| Crystal | Method | Depth of the first electron [eV] | Relaxation energy of the first electron [eV] | Binding energy [eV] |
|---|---|---|---|---|
| vacancy on a threefold site of polar HfO₂ at a relative chemical potential Δμ(O) of −4 eV | VASP (PBEsol, Makov-Payne) | 1.85 | 1.01 | 0.000 |